DFT results

At the r²SCAN level, the (010) surface plane of SrLa$_3$O$_4$Se$_3$ in Amm2, orthorhombic (SrLa$_3$O$_4$Se$_3$ termination above SrLa$_3$O$_4$Se$_3$) shows a workfunction of 3.3 eV.

According to DD-RSH-CAM, V$_{\mathrm{S}}$ in SnS$_2$ in R$\bar{3}$m, rhombohedral (6c site (0, 0, 0.14)) (remark: further charges may be stable) has a (+/2+) double donor level above the valence band of 1.46 eV, a (+/2+) double donor level below the conduction band of 1.19 eV, a (0/+) donor level above the valence band of 1.59 eV and a (0/+) donor level below the conduction band of 1.06 eV.

At the r2SCAN with HSE06 band edges level, N$_{\mathrm{i}}$ in Ba$_4$TiN$_4$ in P$\bar{1}$, triclinic shows a (0/+) donor level above the valence band of 0.56 eV, a (0/+) donor level below the conduction band of 1.11 eV, a (-/0) acceptor level above the valence band of 0.96 eV and a (-/0) acceptor level below the conduction band of 0.71 eV.

According to r²SCAN, the (110) surface plane of W$_2$FeB$_2$ in P4/mbm, tetragonal (a half layer of B termination above W and, on the other side, a half layer of B termination above W$_2$B$_2$) has an avg. surface energy γ$_s$ of 3.50 J/m2 and a half the trace of the mean surface stress tensor (tensile positive) of 3.4 N/m.

According to r²SCAN, the (100) surface of TiCoAs in Pnma (ending in Ti over Co) has a mean of the two principal surface stresses (tension positive) of -3.4 N/m.

At the r²SCAN level, neutral V$_{\mathrm{Cr}}$ in oP10-CrB$_4$ (Cr-rich) shows an E$_f$ (unrelaxed) of 4.77 eV and a change in net magnetic moment of 0.0 μB.

At the r²SCAN level, the (100) surface plane of Sc$_2$ZrMoO$_8$ in Cmmm, orthorhombic (O termination above O) shows an E$_{surf}$ of 1.5 J/m2.

According to r²SCAN, a nearest-neighbor Be$_{\mathrm{Ga}}$–Mn$_{\mathrm{Ga}}$ pair in GaN has a pairing energy ((Be$_{\mathrm{Ga}}$-Mn$_{\mathrm{Ga}}$)$^{+}$ formed from Be$_{\mathrm{Ga}}^{-}$ + Mn$_{\mathrm{Ga}}^{2+}$, positive = bound) of 1.02 eV, a pairing energy ((Be$_{\mathrm{Ga}}$-Mn$_{\mathrm{Ga}}$)$^{0}$ formed from Be$_{\mathrm{Ga}}^{-}$ + Mn$_{\mathrm{Ga}}^{+}$, positive = bound) of 0.54 eV, a pairing energy ((Be$_{\mathrm{Ga}}$-Mn$_{\mathrm{Ga}}$)$^{-}$ formed from Be$_{\mathrm{Ga}}^{-}$ + Mn$_{\mathrm{Ga}}^{0}$, positive = bound) of 0.09 eV and a pairing energy ((Be$_{\mathrm{Ga}}$-Mn$_{\mathrm{Ga}}$)$^{2-}$ formed from Be$_{\mathrm{Ga}}^{-}$ + Mn$_{\mathrm{Ga}}^{-}$, positive = bound) of -0.43 eV.

At the r2SCAN with HSE06 band edges level, H$_{\mathrm{i}}$ in MgZrN$_2$ in R$\bar{3}$m, rhombohedral shows a (0/+) donor level below the conduction band of 0.00 eV.

According to r2SCAN+rVV10, a self-trapped electron in Rb3Pr3P4S16 in P-1 has a self-trapping energy E$_{ST}$ of 0.25 eV, an E$_c$ − E$_t$ of 1.19 eV, a lattice distortion energy of 0.94 eV and a hopping activation energy E$_a$ of 0.10 eV.

At the HSE level, the (101) surface plane of anti-Ruddlesden-Popper Ca$_4$P$_2$O (CaO termination above Ca, from the bulk band edges) shows an electron affinity (EA) of 0.8 eV.

According to r2SCAN with HSE06 band edges, V$_{\mathrm{Bi}}$ in Ti$_2$Ir$_2$BiAs in Pm, monoclinic (1a position with (x, y, z) = (0.49, 0, 0.01)) has a PL FWHM (300 K, electron capture, initial charge 0) of 0.18 eV.

According to r2SCAN with HSE06 band edges, La$_{\mathrm{Ba}}$ in BaAg$_2$MgV$_2$O$_8$ in P$\bar{3}$, trigonal (remark: further charges may be stable) has a PL FWHM (300 K, hole capture, initial charge 0) of 0.64 eV.

At the HSE level, Cl on O's site next to Ge on Ga's site in β-Ga2O3 in C2/m shows a pairing energy ((Cl$_{\mathrm{O}}$-Ge$_{\mathrm{Ga}}$)$^{2+}$ formed from Cl$_{\mathrm{O}}^{+}$ + Ge$_{\mathrm{Ga}}^{+}$, positive = bound) of -0.83 eV and a pairing energy ((Cl$_{\mathrm{O}}$-Ge$_{\mathrm{Ga}}$)$^{0}$ formed from Cl$_{\mathrm{O}}^{+}$ + Ge$_{\mathrm{Ga}}^{+}$ + 2 e⁻, positive = bound) of -0.13 eV.

According to r²SCAN, the (001) surface of AlTa2O6 in P42/mnm (ending in half a plane of AlO2 over TaO2, from the bulk band edges) has a VBM depth below vacuum of 3.7 eV.

At the r2SCAN+rVV10 level, the (0001) surface of InIrSe3 in R-3 (ending in 3 Se over Ir) shows a workfunction of 5.9 eV.

According to r2SCAN with HSE06 band edges, C on N's site in CdGaON in Pca21 (remark: further charges may be stable) has a (-/0) acceptor level above the valence band of 1.26 eV and a (-/0) acceptor level below the conduction band of 0.40 eV.

At the r2SCAN with HSE06 band edges level, Ba vacancy in Ba2AgSi3 in Fddd (site 16g at 0.12 0.12 0.0) shows a (-/0) acceptor level above the valence band of 0.01 eV, a (-/0) acceptor level below the conduction band of 0.16 eV, a (2-/-) double acceptor level above the valence band of 0.04 eV and a (2-/-) double acceptor level below the conduction band of 0.13 eV.

According to r2SCAN with HSE06 band edges, F vacancy in YInF6 in Fm-3m has a ZPL energy for hole capture by the 0 charge state of 5.89 eV, a lattice reorganization energy λ (h⁺ capture, initial q = 0) of 2.25 eV, an avg. phonon energy (h⁺ capture at q = 0) of 44 meV, a Huang–Rhys factor (lower bound) for hole capture in the 0 charge state of 50.9, a classical nonradiative hole-trapping barrier (defect charge 0 before capture) of 1.47 eV and an E$_{em}$ (radiative h⁺ capture, initial charge 0) of 3.64 eV.

According to r²SCAN, the (10-10) surface of Al2(HPO3)3 in P63/m (ending in H over P, from the bulk band edges) has an electron affinity (EA) of 0.2 eV.

According to r2SCAN+U, the (01$\bar{1}$2) surface plane of CoPtF$_6$ in R$\bar{3}$, rhombohedral (F termination above 2 F, from the bulk band edges) has an electron affinity (EA) of 6.1 eV.

According to r2SCAN+rVV10, the (10-12) surface of SrMn2Sb2 in P-3m1 (ending in Sb over Mn) has a calculated E$_g$,surf of 0.38 eV.

At the r²SCAN level, a neutral O vacancy in Bi2Ti4O11 in C2/m (site 4i at 0.21 0 0.05, O-rich) shows an energy of formation of 3.8 eV.

According to r2SCAN with HSE06 band edges, Cl on O's site in kyanite-type Al2GeO5 in P-1 (site 2i at 0.05 0.29 0.06, in the growth that favours it most) has a formation energy (charge +1, Fermi level at VBM) of -0.40 eV and a formation energy (charge -1, Fermi level at VBM) of 8.50 eV.